- L12 Pt₃Ti, lutetium dopant on a titanium site (LuTi), sublattice concentration 1/8: optB88-vdW (remark: doubtful) D(E) averaged from about 0.4 eV below to about 0.4 eV above E_F 0.568 states/eV per atom
- tetragonal Al₄Ag (space group I4/mmm, No. 139), lithium dopant on a silver site (LiAg), sublattice concentration 1/5: r²SCAN+rVV10 (remark: doubtful) D(E) averaged from about 0.4 eV below to about 0.4 eV above E_F 0.314 states/eV per atom
- trigonal In₂CaGe₂ (space group P3̄m1, No. 164): TM D(E) averaged from about 0.4 eV below to about 0.4 eV above E_F 0.143 states/eV per atom
- antiperovskite AlCo₃C: SOGGA D(E) averaged from about 0.4 eV below to about 0.4 eV above E_F 0.712 states/eV per atom
- monoclinic TiHf₃Se₆Te₂ (space group P2/m, No. 10): OFR2 D(E) averaged from about 0.4 eV below to about 0.4 eV above E_F 0.276 states/eV per atom
- Zr2TiIn (space group P4/mmm), Nb substituting for Zr, 1 in 16: PBEsol D(E) averaged from about 0.4 eV below to about 0.4 eV above E_F 1.100 states/eV per atom
- Zr4N (space group Pm-3m), C substituting for N, 1 in 8: OFR2 D(E) averaged from about 0.4 eV below to about 0.4 eV above E_F 0.875 states/eV per atom
- monoclinic Al₂La₈Sb₂Se₃S (space group C2/m, No. 12): vdW-DF2 D(E) averaged from about 0.4 eV below to about 0.4 eV above E_F 0.630 states/eV per atom
- Pd8TeS (space group P-4): r2SCAN D(E) averaged from about 0.4 eV below to about 0.4 eV above E_F 0.508 states/eV per atom, polycrystalline shear modulus in the Voigt-Reuss-Hill approximation 37.09 GPa, Hill-averaged Young's modulus 102.7 GPa, excess enthalpy over a mechanical mixture of P4̄21c Pd₄S and P4̄21c Pd₄Te 2.637 meV per atom, ν_H 0.384, polycrystalline P-wave velocity 4.340 km/s
- rhombohedral NiRh₃La₂ (space group R3̄m, No. 166): optB88-vdW D(E) averaged from about 0.4 eV below to about 0.4 eV above E_F 0.644 states/eV per atom
- ScAgGa (space group P31m), Pt substituting for Ag (next to 3 Ga and 6 Sc), 1 in 9: r2SCAN D(E) averaged from about 0.4 eV below to about 0.4 eV above E_F 0.399 states/eV per atom
- hexagonal InZr₄C₂S (space group P6̄m2, No. 187), neutral vacancy on the sulfur sublattice (VS), 32-atom supercell: MS0 D(E) averaged from about 0.4 eV below to about 0.4 eV above E_F 0.282 states/eV per atom
- monoclinic Al₄Ni₂Co₃Ru₃ (space group P2/m, No. 10), palladium dopant on a cobalt site (PdCo) (8-fold site), doped with 11.1% palladium: HISS D(E) averaged from about 0.4 eV below to about 0.4 eV above E_F 0.249 states/eV per atom, DOS spin polarization near E_F -10.56 %, net magnetic moment of the simulation cell (spin only) 19.97 Bohr magnetons, maximum local spin moment 1.725 Bohr magnetons
- trigonal AlCuTi₂ (space group P3m1, No. 156), neutral vacancy on the aluminum sublattice (VAl) (next to 6 Al, 3 Cu and 3 Ti), 32-atom supercell: HSE06 D(E) averaged from about 0.4 eV below to about 0.4 eV above E_F 0.643 states/eV per atom
- orthorhombic MoZrSi (space group Pnma, No. 62): vdW-DF3-opt2 D(E) averaged from about 0.4 eV below to about 0.4 eV above E_F 0.479 states/eV per atom
- triclinic Al₃Ag₇ (space group P1, No. 1), neutral vacancy on the aluminum sublattice (VAl) (site 3 of 3), 30-atom supercell: HSE06 D(E) averaged from about 0.4 eV below to about 0.4 eV above E_F 0.248 states/eV per atom